With GGA-PBE, we obtain for In2Ga3AlAs6 [P3m1, no. 156] (+1% biaxial strain in the (0001) plane, other dimensions held) a computed energy band gap of 0.0 eV.
Calculations on Ge4PbC3 [P3m1, no. 156] with r2SCAN meta-GGA yield a computed energy band gap of 0.0 eV.